{"formula": "Al₂NiRu", "case": "(110) film, ~10 Å thick", "xc": "PBEsol", "work function [eV]": 4.89}